Computed values

r2SCAN gives nickel monosilicide deposited on cadmium selenide (10-10) an interface energy per unit area of 1.51 J/m2.
r2SCAN gives WGe2 on SiGe(110) an interface energy per unit area of 1.06 J/m2.
r2SCAN predicts that gadolinium monosilicide deposited on silicon(001), with Ga segregation has an interface energy per unit area of 0.741 J/m2.
r2SCAN predicts that molybdenum disilicide deposited on CdZnTe2(110) has an interface energy per unit area of 1.89 J/m2.
r2SCAN predicts that iridium deposited on boron arsenide (001) has an interface energy per unit area of 1.33 J/m2.
r2SCAN gives molybdenum disilicide deposited on silicon(110) an interface energy per unit area of 1.75 J/m2.
r2SCAN gives Au on CdTe(110) an interface energy per unit area of 0.656 J/m2.
r2SCAN gives tungsten deposited on aluminum arsenide (110) an interface energy per unit area of 2.01 J/m2.
r2SCAN predicts that Sr5Ge3 on SiGe(001) has an interface energy per unit area of -0.116 J/m2.
r2SCAN gives TiAl on GaSb(001) an interface energy per unit area of 0.702 J/m2.
r2SCAN gives titanium deposited on cadmium sulfide (0001) an interface energy per unit area of -1.85 J/m2.
r2SCAN gives VSi2 on InGaAs2(001) an interface energy per unit area of 1.49 J/m2.
r2SCAN gives zirconium deposited on cadmium sulfide (000-1) an interface energy per unit area of -2.00 J/m2.
r2SCAN predicts that erbium monosilicide deposited on AlGaSb2(110) has an interface energy per unit area of 0.293 J/m2.
r2SCAN gives W on Si(110) an interface energy per unit area of 1.28 J/m2.
r2SCAN predicts that nickel disilicide deposited on SiGe(110) has an interface energy per unit area of 0.977 J/m2.